{"formula": "Sr3Pd2Sn3(010) surface", "sg": "C2/m, #12", "case": "11.7 Å film", "xc": "PBEsol", "surface energy [J/m2]": 1.06}
{"formula": "Cs3MnO3", "sg": "P1, #1", "case": "neutral vacant O site (Vac_O) (site 3 of 3), 28-atom cell, from the pure elements", "xc": "r2SCAN", "formation energy [eV]": 4.40}